First-principles data

compound & symmetry & case & theory & remark & result \\
\hline
La-doped m-HfO₂ (P21/c), 6.25 cat% La, with 1.56% compensating O vacancies & - & cell and ions relaxed to zero stress, single Hf₃₀La₂O₆₃ SQS cell & LDA & - & orientationally averaged static dielectric constant, clamped cell 18.1; smallest eigenvalue of the static εr tensor at zero strain change 15.1; intermediate principal static dielectric constant (strain-clamped) 19.0; largest principal static relative permittivity ε^S 20.4 \\
an isolated pair of neutral N and K atoms & - & lowest electronic state found, relative to the separate atoms & scalar-relativistic CCSD(T) & not checked against measurements & pair potential V(r) at r = 0.35 Å 894.6 eV; pair potential V(r) at r = 0.4 Å 647.6 eV; pair potential V(r) at r = 0.45 Å 485.8 eV; pair potential V(r) at r = 0.5 Å 373.3 eV; pair potential V(r) at r = 0.6 Å 221.5 eV; pair potential V(r) at r = 0.7 Å 127.2 eV \\
gaseous Mo(NH2)⁻ & - & quintet, anion of: amidomolybdenum & PBE0-D3(BJ)//ωB97X-D3(BJ) & - & electronic energy of the septet state with respect to the quintet state 0.13 eV \\
an isolated pair of neutral Cl and Ge atoms & - & lowest electronic state found, head-on collision, by centre-of-mass energy & scalar-relativistic r2SCAN & not checked against measurements & distance of closest approach r0 at E = 1 eV 1.626 Å; distance of closest approach r0 at E = 3 eV 1.565 Å; distance of closest approach r0 at E = 10 eV 1.431 Å; distance of closest approach r0 at E = 30 eV 1.237 Å; distance of closest approach r0 at E = 100 eV 0.967 Å; distance of closest approach r0 at E = 300 eV 0.721 Å \\
the gas-phase reaction WF5(NH2) → WF5 + NH2 & - & - & a collision-limit estimate on r2SCAN-D4//PBE0-D3(BJ) & not checked against measurements & upper bound on log10(k∞/s⁻¹) at 200 °C -18.9; upper bound on log10(k∞/s⁻¹) at 300 °C -12.3; upper bound on log10(k∞/s⁻¹) at 400 °C -7.7 \\
substitutional O at a site 3.1 Å below the W(100) surface & - & relaxed O position: off-site & rev-vdW-DF2 & this method missed its lab check on pure metals & ΔE for host + H₂O(g) → host with O replacing one W + H₂(g) + W(s) 2.88 eV; ΔE_seg (this site minus the equivalent site at 4.6 Å depth) -0.36 eV \\
monoclinic ZnGaInO₄ & P2/m, monoclinic & vacant Zn site adjacent to a Si atom occupying a Ga lattice site, Ga and Zn ordered in rows, charge 0, spin 1/2, about C1 symmetry, nucleus: O with 3 In at 2.09 to 2.10 Å, 3.07 Å from the atom with the most spin & PBEsol on HSE06 geometries & this charge is never the stable one & Fermi contact hyperfine coupling a_iso of ¹⁷O -10.6 MHz; anisotropic ¹⁷O hyperfine coupling constant b (A∥ = a + 2b) -17.2 MHz; electric quadrupole interaction constant eQV_zz/h of O-17 2.08 MHz; local spin population from Voronoi analysis 0.114 electrons \\
brookite GeO2 & - & stress-free, space group Pbca & r2SCAN+rVV10 & not checked against measurements; the brookite cell's phonons weren't tested & shortest unit-cell edge 4.982 Å; intermediate lattice parameter 5.293 Å; length of the longest unit-cell vector 8.778 Å; Vf.u. 28.93 Å³; maximum deviation of the atoms from their ideal crystallographic positions 0.07 Å \\